Simulation summary

At the r2SCAN-D4//ωB97X-D3(BJ) level, the gas-phase dissociative ionization e⁻ + SiF2(NHMe) → SiF2⁺ + NHMe + 2 e⁻ (remark: not checked against measurements) shows an Eth (thermochemical, 0 K) of 12.87 eV.
According to PBE0-D3(BJ)//ωB97X-D3(BJ), the gas-phase dissociative ionization e⁻ + IrCp(CO)(NH3) → IrCp(CO) + NH3⁺ + 2 e⁻ (remark: not checked against measurements; a ground state's spin is unsure) has an Eth (thermochemical, 0 K) of 11.55 eV.
According to CCSD(T)//ωB97X-D3(BJ), Cl⁺ fragment ion production via e⁻ + RuCl2Br2 → RuClBr2 + Cl⁺ + 2e⁻ in the gas phase (remark: not checked against measurements; some of this molecule's thresholds have a large triples correction) has an Eth (thermochemical, 0 K) of 15.35 eV.
According to PBE0-D3(BJ)//ωB97X-D3(BJ), the gas-phase DEA channel Sr(OH)2 + e⁻ → Sr(OH)⁻ + OH (remark: not checked against measurements) has an Eth (thermochemical, 0 K) of 3.52 eV.